First-principles data

| Compound | Symmetry | Functional | Result |
|---|---|---|---|
| MgBe2S3 | #9 | LDA | calculated minimum direct band gap 3.364 eV |
| V3Zn2 | #139 | PET-MAD-S 1.6 (machine-learned potential) | atomic volume 13.3 Å³/atom |